Calculated properties

amorphous phase of In-Ga-Zn-O with 2:1:3 cation stoichiometry, Zn atom (bonded to 4 O; 2.24 Å from the defect) at two interstitial H from a split H2 (charge 0; as one H on metal and a hydroxyl; the metals nearest to either H are Zn at 1.7 Å, Zn at 1.8 Å, Zn at 2.2 Å, In at 2.6 Å and In at 2.8 Å)
functional: LAK on r2SCAN geometries
remark: such values missed their lab check; a learned potential made the glass
quadrupole coupling C_Q of ⁶⁷Zn: 15.5 MHz

indium zinc oxide (amorphous, 1 In per 5 Zn), Zn atom (bonded to 5 O; 3.97 Å from the defect) at an O vacancy holding two H (charge +2; as one H on metal and a hydroxyl; the missing O was bonded to 2 In and 2 Zn; nearest metals Zn at 1.8 Å, In at 2.4 Å, In at 2.4 Å, Zn at 2.8 Å and Zn at 3.6 Å)
functional: r2SCAN
remark: such values missed their lab check; a learned potential made the glass
quadrupole coupling C_Q of ⁶⁷Zn: 6.2 MHz
field-gradient asymmetry η: 0.16